Calculated properties

According to PBE+D3(BJ), a sheet of NbNI (two layers, turned 180°, I over I) has an a-axis lattice constant of 3.349 angstrom, a mean NN distance of 2.352 angstrom, a thickness excluding van der Waals radii of 20.32 angstrom and a centre-to-centre interlayer spacing of 12.08 angstrom.
According to PW91, YAlGe (space group Cmcm) has a theoretical band-gap energy of 0.00 eV.
According to PET-OMat-S (machine-learned potential), trigonal InGaSb₂ (space group P3m1) (superlattice with 1/1 periodicity) has a V/N of 33.4 Å3/atom.
At the DFT (PBEsol) level, orthorhombic ZrTaSi₂ (space group Pmn2₁) shows a crystallographic density Dx of 8.471 g/cm³, a mean NN distance of 2.535 angstrom, an a-axis lattice constant of 3.758 angstrom, a cell parameter along the b axis of 6.683 angstrom, a cell parameter along the c axis of 5.126 angstrom and a mean nearest-neighbour (NN) distance of tantalum for a coordination number of 7 of 2.660 angstrom.
According to DFT (PBEsol), trigonal IrNi₂Cu₃ (space group P3m1) has a theoretical band-gap energy of 0.00 eV.
According to PBE+D3(BJ), a freestanding sheet of WSeTe (bilayer, one layer rotated by 180°, Te directly above W) (remark: doubtful) has a valence band maximum below the vacuum level of 5.28 eV.
According to DFT (r2SCAN), zinc-blende GaSb (space group F-43m) has an estimated Vickers hardness (empirical correlation) of 5.255 GPa, a polycrystalline longitudinal elastic wave velocity vl of 4.257 km s⁻¹, an isotropic aggregate VS of 2.511 km s⁻¹ and a Debye temperature from elastic constants of 270.2 K. Experiment gives it a Knoop hardness of 4.48 GPa (sphalerite, varies by 0.27 GPa with indenter orientation), a longitudinal speed of sound of 4.26 km/s (298 K), a transverse speed of sound of 2.52 km/s and a Debye temperature of 266 K (zincblende, 300 K).
According to rev-vdW-DF2, a freestanding sheet of TaS₂ (180°-twisted bilayer, S-on-S stacking) has an average DOS within approximately ±0.2 eV of the Fermi level of 0.756 states/eV per atom and a bilayer binding energy of 0.276 J/m^2.
According to PBE+D3(BJ), a freestanding sheet of NbSSe (bilayer, one layer rotated by 180°, Se directly above S) has an average DOS within approximately ±0.2 eV of the Fermi level of 0.901 states/eV per atom and a bilayer binding energy of 0.391 J/m^2.
According to DFT (PBEsol), CuAu-ordered GaInP₂ has a hole effective mass (harmonic mean over directions) of 0.130 m_e.
At the DFT (r2SCAN) level, cubic AlSb (space group F-43m) shows a VRH shear modulus G of 32.49 GPa, a polycrystalline Young's modulus (Hill) of 81.58 GPa, an elastic tensor component C11 of 85.80 GPa, an elastic tensor component C12 of 40.50 GPa and an elastic tensor component C44 of 41.38 GPa. Experiment gives it a shear modulus of 31.1 GPa (zincblende, isotropic polycrystal average), a Young's modulus of 83 GPa (polycrystal, 298 K), a C11 of 89.39 GPa (sphalerite, 300 K, ultrasonic wave propagation), a C12 of 44.3 GPa (cubic ZnS structure) and a C44 of 41.6 GPa (300 K).
At the DFT (PBEsol) level, tetragonal Li₆O₂BrCl (space group P4/mmm) (superlattice with 1/1 periodicity) (remark: doubtful) shows an average electron effective mass of 0.42 m_e.
According to DFT (PBE), monoclinic Li₂Cu₂TiS₄ (space group Cm) (superlattice with 2/2 periodicity) has a crystallographic density Dx of 3.083 g/cm³, a mean NN distance of 2.329 angstrom, an a-axis lattice constant of 10.74 angstrom, a cell parameter along the b axis of 7.945 angstrom, a cell parameter along the c axis of 8.008 angstrom and an interaxial angle β in the conventional cell of 90.56 °.
According to RPBE, monoclinic GeSiO₄ (space group P2₁) has a theoretical band-gap energy of 3.66 eV.
According to RPBE, bcc Fe (space group Im-3m) has a magnetic moment of 2.10 μ_B/atom. When Fe (Im-3m) is measured, the saturation moment per atom is 2.22 μB (from saturation magnetisation).
At the DFT (r2SCAN) level, cubic BaSnO₃ (space group Pm-3m) (remark: doubtful: it includes the strain energy of another functional's geometry) shows an E_form of -2.47 eV per atom.